DFT results

With DFT-HSE06, we obtain for CrZr₄C₂N₃ in I4mm (remark: not the ground state) a mean density of states in a window of roughly ±0.2 eV centred on EF of 0.185 states/eV per atom, a spin polarization near the Fermi level of -0.84 % and a maximum local spin moment of 2.640 μ_B.
With DFT-PBEsol, we obtain for Ni₅Ir in P6̄2m (at 4 GPa) a mean density of states in a window of roughly ±0.2 eV centred on EF of 1.591 states/eV per atom, a spin polarization near the Fermi level of -51.52 % and a maximum local spin moment of 0.710 μ_B.